DFT results

- Ge4AsP3 [I4mm], at 9 GPa: r²SCAN average volume per atom 17 Å3/atom
- Ag4Zn2InGa [Cmmm]: PBEsol formation energy 0.0 eV/atom